Simulation summary

Calculations on a non-defective In–O bond near the a-Al2O3/In2O3(001) (bixbyite) interface (0.6 Å into the bixbyite In2O3 from interface 2, total charge 0, reaction: In-O + H2 → In-H + H-O) with r2SCAN+rVV10 (remark: one path at one site in one model; the end is hardly a minimum; not checked against measurements) yield a reverse activation energy of 0.02 eV and an energy difference between final and initial states, E_f − Ei of 1.35 eV.
With transition-state theory on PBEsol with r2SCAN+rVV10's prefactor, we obtain for an isolated Mo adatom at an Si-alloyed close-packed step edge on Mo(110) (Si in alternate edge sites) (remark: the same calculation in r2SCAN+rVV10 missed its lab check on barriers; the adatom is metastable, as it's lower once it enters or rearranges the surface; the added element's arrangement is assumed) a terrace diffusion hop rate per path at 25 °C of 68 s⁻¹, a terrace diffusion hop rate per path at 100 °C of 8600 s⁻¹, a terrace diffusion hop rate per path at 250 °C of 2.1e+06 s⁻¹ and a terrace diffusion hop rate per path at 400 °C of 4.6e+07 s⁻¹.
Calculations on tetragonal (P42/nmc) ZrO2 with Al on 6.25% of the cation sites and W on 3.12% of the cation sites (stress-free, one quasi-random Zr29Al2WO64 cell) with r2SCAN+rVV10 (remark: not checked against measurements; the tetragonal cell is distorted, and is tetragonal only on average) yield a one third of the trace of the optical dielectric tensor of 4.99.
Calculations on substitutional Ge adjacent to an interstitial Li atom in diamond cubic silicon (charge +1, atom: Si with 3 Si at 2.35 to 2.39 Å, 1 Ge at 2.44 Å and 1 Li at 2.76 Å, 2.4 Å from the defect) with PBEsol ΔSCF on r2SCAN geometries (remark: such values missed their lab check; one k-point can split like atoms by about 0.3 eV; the frozen core may make Si's shifts 10 to 20% too large) yield a Si 2p binding energy shift with respect to the pristine bulk of 0.41 eV.
Calculations on the gas-phase dissociation MgCl(OEt) → Mg(OEt) + Cl with PBE0-D3(BJ)//ωB97X-D3(BJ) (remark: not checked against measurements) yield a D_0 of 4.65 eV.
With r2SCAN+rVV10, we obtain for a C atom (in C3H5O; bonded to 2 H and 2 C) of reacted EtCOOH (split into C3H5O (on Ir and O) and OH (on Ir)) on Ir(111) with one fcc-bound O atom per four top-layer Ir atoms (2×2 periodicity) (0.98 nm⁻² coverage) (remark: other products may be lower) a distance from C to its nearest bonded H neighbour of 1.09 Å, a max. C-H bond distance of 1.10 Å, a minimum C–C bond length of 1.50 Å, a d_max(C–C) of 1.52 Å and a vertical position with respect to the top non-H surface atom prior to adsorption of 2.9 Å.
With r2SCAN-D4//ωB97X-D3(BJ), we obtain for the gas-phase dissociation RuO2I2 → RuO2I + I (remark: not checked against measurements) a D_0 of 1.70 eV.
With ωB97M-V//r2SCAN+rVV10, we obtain for the etch step CF3I(g) → CF3 (on 1 O) + I (on 2 Hf) (CF3I breaking its C-I bond) on clean m-HfO2(001) (simulation cell with a 1.06 nm² cross-section parallel to the surface) (remark: not checked against measurements; the surface is metastable, as it has a lower form) a binding energy of the reactant on the surface before reaction (negative if bound) of -0.75 eV and a reaction energy referenced to the separated reactants of -3.31 eV.
With r2SCAN+rVV10, we obtain for NH2/NH-terminated TiN(111), NH filling the next N layer (undissociated, 1.08 molecules/nm²) (remark: an idealized termination; at best metastable, as a reacted form is lower in r2SCAN+rVV10; a bond of the surface opens) a shortest N-Ti bond length between adsorbate and surface of 1.92 Å and a largest N-H bond length change, adsorbed minus free molecule of -0.015 Å.
With rev-vdW-DF2, we obtain for surface decomposition of SiH2I2* to SiHI2* + H* on the Si termination of NiSi2(111) a Si–H distance in the transition state, breaking bond of 1.99 Å, an abs(ν_imag) at the TS, rigid slab of 356 cm⁻¹, a total net Bader charge of the adsorbed species in the TS geometry of -0.45 e and a change in forward activation energy on including zero-point energy of -0.14 eV.
With r2SCAN, we obtain for the recoil ejection of N from the surface of β-Si3N4(0001) with 6.0 F and 6.0 NH per nm² (kick along the outward normal to the N atom, which has 3 N-Si bonds to the surface and lies 1.13 Å below the highest atom, 1.50 nm² cell at 0 K) (remark: not checked against measurements) an unrelaxed binding energy of N (cost of removal as a neutral atom, all atoms fixed) of 11.65 eV.
With LAK on r2SCAN geometries, we obtain for an O atom (bonded to 1 In, 2 Ga and 1 Zn at 1.89 to 2.26 Å) in reduced-density amorphous InGaZnO4 (ρ = 4.75 g cm⁻³) (no defects, quench #1) (remark: such values missed their lab check; a learned potential made the glass) a nuclear quadrupole coupling constant C_Q of ¹⁷O of -1.73 MHz.
Calculations on Pd grown pseudomorphically on Hf(0001) with PBEsol (remark: the same calculation in r2SCAN+rVV10 missed its lab check on wetting) yield an energy per atom to add ML 1, referenced to strain-free bulk metal (negative if wetting) of -1.13 eV, a ΔEf (ML 2) per atom vs. unstrained bulk metal of 0.73 eV, a ΔEf (ML 3) per atom vs. unstrained bulk metal of 0.36 eV, an areal energy cost of depositing the first monolayer from the bulk metal (negative if favorable) of -2.09 J/m2, a per-atom atomization energy of the first adsorbed monolayer, to free atoms and the bare substrate of 5.57 eV and a ΔE_bury per atom (first ML beneath one substrate layer) of 0.55 eV.
With r2SCAN-D4//ωB97X-D3(BJ), we obtain for the gas-phase dissociative electron attachment e⁻ + SnH3Br → SnH2Br + H⁻ (remark: not checked against measurements) a thermodynamic threshold energy at 0 K of 2.31 eV.
With r2SCAN+rVV10, we obtain for nonpolar layered hexagonal AlN with its layers held flat and beryllium substituting for 4.17% of the cations and oxygen for 4.17% of the anions (stress-free, Al46Be2N46O2 SQS supercell, one configuration) an effective coordination number of oxygen of 4.0 and a mean bond distance of O to its bonded neighbours of 1.959 Å.
With DLPNO-CCSD(T)/CBS//B3LYP-D4 plus ωB97M-V/SMD solvation, we obtain for H2O + SiH(OH)(SiH3)2 → SiH(OH)2(SiH3) + SiH4 (in water) (non-ionized species at 1 mol·L⁻¹ in pure water, solvent not modeled explicitly) (remark: checked against only a few measurements) a Gibbs free energy of reaction at 25 °C of -104.3 kJ/mol.
Calculations on tetragonal (P42/nmc) ZrO2 doped with 6.25 at.% Ce (cation basis) (-1% biaxial strain relative to the polar phase's (111) plane, lowest-energy orientation for this phase, one Zr30Ce2O64 SQS cell) with r2SCAN (remark: the same calculation in r2SCAN+rVV10 missed its lab check) yield an energy relative to the polar orthorhombic Pca2_1 film of 17.5 meV per formula unit.
Calculations on Bi on the Si site adjacent to a vacant Si site in 4H-silicon carbide (lowest-energy structure on the migration pathway) with HSE06 (remark: a rival form or path lies close; not checked against measurements) yield a relaxation volume in charge state -2 with the Fermi level at the valence band maximum of 5.6 Å^3 and a relaxation volume in charge state -2 with the Fermi level at the conduction band minimum of 4.8 Å^3.
Calculations on the reactant complex of the gas-phase protolysis MoO2F2 + CH3OH → MoO2(CH3O)F + HF (singlet) with ωB97X-D3(BJ) yield a hydrogen–fluorine distance for the bond that the reaction forms of 2.33 Å and a H–F Mayer BO (bond made in the reaction) of 0.00.
With transition-state theory on optB88-vdW//r2SCAN+rVV10, we obtain for the reaction [C2F3O2]* + Mo(CO)6 → [C2F3O2]Mo(CO)5* + CO at a full inhibitor layer of CF3COOH (bound by CF3COOH + OH* → C2O2F3* + H2O; 3.4 per nm²) on amorphous SiO2 with 4.1 OH/nm² (surface cell area 1.45 nm², p = 10 Pa) (remark: not checked against measurements; an unconfirmed saddle; one patch of a glass that a learned potential made; the slab has a lower form; with estimated vibrations) an Arrhenius Ea of the reaction from the adsorbed state at 250 °C of 1.35 eV, a lg(k/s⁻¹) for the reaction starting from the adsorbed state, 250 °C of -0.3, a log10 of the backward rate constant (s⁻¹) at 250 °C of 8.6 and a lg of the reactive collision probability at the surface at 250 °C of -10.6.
With DD-RSH-CAM, we obtain for C on the Al site in wurtzite aluminum nitride a nearest-neighbour C–N distance, charge state +1 of 1.56 Å, a C dopant offset from the lattice site at q = +1 of 0.02 Å, a nearest-neighbour C–N distance, charge state 0 of 1.48 Å, a C dopant offset from the lattice site at q = 0 of 0.63 Å, a nearest-neighbour C–N distance, charge state -1 of 1.56 Å and a C dopant offset from the lattice site at q = -1 of 0.98 Å.
With r2SCAN+rVV10//rev-vdW-DF2, we obtain for O2 on the (0001) surface of ruthenium precovered with 11.8 oxygen atoms per nm² (1.02 nm² of surface per periodic cell) (remark: the same calculation in rev-vdW-DF2 missed its lab check on clean surfaces) an Ead (negative = bound) of -1.09 eV.
Calculations on a Ga atom (with a share of the trapped electrons; neighbours O at 1.83, 1.92 and 2.01 Å; nearest metal Ga at 2.55 Å; 2.94 Å from the defect) at interstitial H (charge -1; as a hydroxyl; nearest metals Ga at 2.5 Å, Ga at 2.6 Å, Ga at 2.9 Å, Ga at 3.0 Å and Zn at 3.2 Å) in amorphous In-Ga-Zn oxide (In:Ga:Zn = 1:2:1) with HSE06 on r2SCAN geometries (remark: such values missed their lab check; a learned potential made the glass; metals trap two of the electrons, and in HSE06 such forms are almost never as stable as charge +1) yield a gallium-71 quadrupolar coupling C_Q of -27.6 MHz and an electric-field-gradient (EFG) asymmetry η of 0.55.
Calculations on a surface O atom (bonded to 5 La; 2.0 Å below the adsorbate-free surface's top heavy atom) beside the adsorbed product of the step HfCl4 → HfCl3* + Cl* on clean hexagonal La2O3(0001) (0.83 nm⁻² coverage) with PBEsol ΔSCF on r2SCAN+rVV10 geometries (remark: its lab check passed, but had no case like this; the substrate's O line converged slowly; the product may have lower forms; a little less sure, as it converged slowly) yield an O 1s core-level shift with respect to the substrate line of -0.21 eV.